Computed values

According to r2SCAN+U+rVV10, RbFeSiO4 (space group #4) has an E_form of -2.42 eV per atom. According to HSE, InAlAs2 (space group R3m) has an E_form of -0.46 eV per atom. At the r2SCAN+rVV10 level, ZrSiTe (space group P4/nmm) shows an E_form of -0.92 eV per atom. According to r2SCAN+rVV10, Ag2NOF7 (space group #4) has an E_form of -1.01 eV per atom. According to r²SCAN, ScTiH4 (space group #123) has an E_form of -0.65 eV per atom. At the vdW-DF-cx level, GeSbTe3 (space group #160) shows an E_form of -0.08 eV per atom. According to r²SCAN, Sc12C5S7 (space group #10) has an E_form of -1.67 eV per atom. At the r²SCAN level, Ta2WCN2 (space group #38) shows an E_form of -0.85 eV per atom. At the r2SCAN+rVV10 level, Na2BaTe (space group I4/mmm) shows an E_form of -0.97 eV per atom. According to r²SCAN, TlAlO3 (space group #62) has an E_form of -2.00 eV per atom. At the HSE level, Li3Nb3MoRu4Ge4 (space group R3m) shows an E_form of -0.53 eV per atom. At the r2SCAN+rVV10 level, Li7PbBi7ZnCl32 (space group #81) shows an E_form of -1.49 eV per atom. At the r2SCAN+U level, Ca2FeOsO6 (space group #155) shows an E_form of -2.28 eV per atom. According to r2SCAN+rVV10, AgSbTe (space group #12) has an E_form of -0.03 eV per atom. According to HSE, LiMgCdInTe4 (space group #82) has an E_form of -0.79 eV per atom. At the r²SCAN level, Sc4GeAs3 (space group #65) shows an E_form of -1.35 eV per atom. According to r2SCAN+U, 2H-CuFeO2 (space group P63/mmc) has an E_form of -1.27 eV per atom. As measured, CuFeO2 (R-3m) has a formation enthalpy of -127.3 kcal/mol (single crystal, 298 K). At the r²SCAN level, Y5In2O2 (space group #74) shows an E_form of -1.68 eV per atom. At the r2SCAN+rVV10 level, SbOF (antimony(III) oxyfluoride) (space group #14) shows an E_form of -1.94 eV per atom. According to r2SCAN+rVV10, Ba3Co2F12 (space group Pn-3m) has an E_form of -3.32 eV per atom. At the r2SCAN+U level, Ti3Ta2V4WO20 (space group #65) shows an E_form of -2.90 eV per atom. At the r2SCAN+U level, ZnNi3O4 (space group Pm-3m) shows an E_form of -1.32 eV per atom. At the r²SCAN level, LaLu(BO3)2 (space group #2) shows an E_form of -3.31 eV per atom. At the r2SCAN+D4 level, VW2B3 (space group Cmcm) shows an E_form of -0.63 eV per atom. According to r²SCAN, Sc6HfZr6TaN16 (space group #166) has an E_form of -1.92 eV per atom. According to HSE, MgBe2S3 (space group #36) has an E_form of -1.29 eV per atom. At the r²SCAN level, ZrNbN (space group #129) shows an E_form of -1.26 eV per atom. According to r²SCAN, MgNiZn (space group #63) has an E_form of -0.14 eV per atom. At the r²SCAN level, HgGe2O5 (space group C2/c) shows an E_form of -1.43 eV per atom. At the HSE06+D3 level, wurtzite aluminum arsenide shows an E_form of -0.54 eV per atom. Experimentally, AlAs (F-43m) has a formation enthalpy of -27.8 kcal/mol (298 K). At the r2SCAN+U level, Ag2Ni4MnFePd2(PO4)6 (space group #5) shows an E_form of -1.90 eV per atom. According to r2SCAN+rVV10, ZnInNS (space group #160) has an E_form of -0.52 eV per atom.